* CHCHCHCHCCH2C on the (100) surface of iridium: rev-vdW-DF2 (remark: this method missed its lab check) formation energy (against CH4(g) and H2(g)) 5.07 eV
* CHCHCCCHCHCCH on the (100) surface of rhodium: RPBE//rev-vdW-DF2 (remark: the same calculation in rev-vdW-DF2 missed its lab check) formation energy (against CH4(g) and H2(g)) 9.87 eV